| compound | system | theory | remark | transition-state interatomic distance of the H–C bond made in the reaction [Å] | transition-state interatomic distance of the O–H bond broken in the reaction [Å] | transition-state interatomic distance of the Ga–C bond broken in the reaction [Å] | lower bound on the imaginary frequency of the transition state [cm⁻¹] |
|---|---|---|---|---|---|---|---|
| a-SiO2 with 4.1 OH/nm² | reaction O-H* + O-GaEt2* → (O)2GaEt* + C2H6 (later ligand exchange; following O-H* + GaEt3 → O-GaEt2* + C2H6; the grafted Ga is bonded to one O and one OH of the surface), 1.45 nm² simulation cell | r2SCAN+rVV10 | one patch of a glass that a learned potential made | 1.47 | 1.20 | 2.13 | 1204 |